ScSbSe2 (space group P21/m) was studied in r2SCAN+rVV10, where its formation enthalpy equals -1.24 eV/atom. Within r2SCAN, from the elastic constants, Os3PaB (space group Pm-3m) is found to have a longitudinal sound velocity v_l (polycrystalline average) of 5.15 km/s, a polycrystalline transverse sound velocity of 2.83 km/s and a θ_D from the elastic constants C_ij of 380 K. Within r2SCAN+U, K3Li2Ti2F11 (space group P4mm) is found to have an atomic volume of 12.8 Å^3/atom. Within r2SCAN+rVV10, RhMnBiSe4 (space group Pnma) is found to have an atomic volume of 21.9 Å^3/atom. trirutile magnesium antimonate was studied in diffusion Monte Carlo on cohesion (with LDA's fixed nodes), where its diffusion Monte Carlo cohesive energy equals 4.71 eV/atom. Within DFT (r2SCAN), AuMnSi2 (space group Amm2) is found to have a maximum local magnetic moment of 2.15 Bohr magnetons, a volume magnetization μ_0M of 0.00 T, a spin polarization ratio at the Fermi energy (absolute value) of 0.00 % and a lowest energy among non-FM spin configurations, referenced to FM of -135 meV per magnetic atom. BeTh2Si (space group R3m) was studied in DFT (r2SCAN) (remark: the magnetic order is undecided), where its maximum local magnetic moment equals 0.09 Bohr magnetons, its volume magnetization μ_0M equals 0.01 T and its spin polarization ratio at the Fermi energy (absolute value) equals 2 %. Sn3As2 (space group R-3m) (spin polarization neglected) was studied in r2SCAN+rVV10, where its calculated density equals 6.49 g/cc, its cohesive energy of the solid equals 3.32 eV/atom and its density of states at the Fermi energy equals 0.287 per eV per atom.